DFT results

With DFT-r2SCAN, we obtain for CoTi4S8 (C2/m, no. 12) a magnetization M of 0.1 μ_B/atom. With r2SCAN+U, we obtain for Cu3Mn3O8 (P43212) a magnetization M of 0.6 μ_B/atom. Calculations on TlMnVSe3 (Cmcm, no. 63) with DFT-r2SCAN yield a magnetization M of 0.0 μ_B/atom. With DFT-r2SCAN, we obtain for La4Pd2N (C2/m, no. 12) a magnetization M of 0.0 μ_B/atom. Calculations on Mg3Fe3(AsO4)4 (P21/c, no. 14) with r2SCAN+U yield a magnetization M of 0.0 μ_B/atom. Calculations on CsCl-type plutonium monotelluride with r2SCAN+rVV10 yield a magnetization M of 3.0 μ_B/atom. Calculations on Rb3PuF6 (C2, no. 5) with r2SCAN+U yield a magnetization M of 0.5 μ_B/atom. Calculations on Ba4GeSb (Pnma) with DFT-r2SCAN yield a magnetization M of 0.0 μ_B/atom. With r2SCAN+rVV10, we obtain for Tl3La2UTe6 (C2/m, no. 12) a magnetization M of 0.0 μ_B/atom. Calculations on Sr2NiPaO6 (C2/m, no. 12) with r2SCAN+U yield a magnetization M of 0.1 μ_B/atom. With DFT-r2SCAN, we obtain for YSc7 (Fm-3m, no. 225) a magnetization M of 0.0 μ_B/atom. Calculations on RbCrSnSe4 (Pm, no. 6) with r2SCAN+rVV10 yield a magnetization M of 0.0 μ_B/atom. With DFT-r2SCAN, we obtain for Mn2NiP (I-4, no. 82) a magnetization M of 0.0 μ_B/atom. With DFT-r2SCAN, we obtain for V6MnGa (Pm-3) a magnetization M of 0.0 μ_B/atom. With DFT-r2SCAN, we obtain for K4Ac3PuO8 (R-3m, no. 166) a magnetization M of 0.3 μ_B/atom. Calculations on Bi2Ga2Cr2O9 (Pbam, no. 55) with r2SCAN+U yield a magnetization M of 0.0 μ_B/atom.